Computed values

ZrFe₄Si₂ (space group P4₂/mnm, #136), (001) facet, 7.3-Å-thick slab by DFT (PBEsol) → surface energy 2.92 J/m2
LiScPdSn (space group F4̄3m, #216), (110) facet, 11.4-Å-thick slab by WC (remark: doubtful: it includes the strain energy of another functional's geometry) → surface energy 1.28 J/m2
VW2Cr3 (space group P4/mmm), (110) surface, 6.3 Å film by DFT (PBEsol) → surface energy 3.56 J/m2
CuGeAsS (space group R3m, #160), (112̄0) facet, 3.8-Å-thick slab by r2SCAN meta-GGA → surface energy 0.49 J/m2
NiCu₂Sn₄ (space group R3̄m, #166), (101̄1) facet, 10.8-Å-thick slab by DFT (PBEsol) → surface energy 0.83 J/m2
Heusler NbCo₂Al (space group Fm3̄m, #225), (110) facet, 8.3-Å-thick slab by PET-OMat-S (machine-learned potential) → surface energy 2.03 J/m2
CsMo3Te3 (space group P63/m), (10-10) surface, 8.7 Å film by DFT (PBEsol) → surface energy 0.14 J/m2
Hf₄Pd (space group I4/mmm, #139), (110) facet, 9.0-Å-thick slab by r2SCAN meta-GGA → surface energy 1.79 J/m2
CaCoTeO₅ (space group C2/c, #15), (110) facet, 10.1-Å-thick slab by HSE06 hybrid DFT → surface energy 0.78 J/m2
HfRh₆Al₅ (space group Cmmm, #65), (010) facet, 6.3-Å-thick slab by r2SCAN+SOC (remark: doubtful: it includes the strain energy of another functional's geometry) → surface energy 2.03 J/m2
Hf₄VN₄ (space group I4/m, #87), (110) facet, 4.9-Å-thick slab by HSE06 hybrid DFT (remark: doubtful: it includes the strain energy of another functional's geometry) → surface energy 2.88 J/m2
MgB₂S₄ (space group I4/m, #87), (100) facet, 13.5-Å-thick slab by DFT (PBEsol) → surface energy 0.35 J/m2
anti-Ruddlesden-Popper Na₄OI₂, (100) facet, 6.9-Å-thick slab by MACE-MPA-0 (machine-learned potential) → surface energy 0.26 J/m2
Co₂NiGa₃ (space group P3̄m1, #164), (101̄0) facet, 3.5-Å-thick slab by r2SCAN meta-GGA (remark: doubtful) → surface energy 1.67 J/m2
ZnSeF (space group C2), (100) surface, 10.2 Å film by HSE06 hybrid DFT → surface energy 0.31 J/m2
Pb₂SnSeTe₂ (space group P3m1, #156), (112̄0) facet, 8.9-Å-thick slab by DFT (PBEsol) → surface energy 0.33 J/m2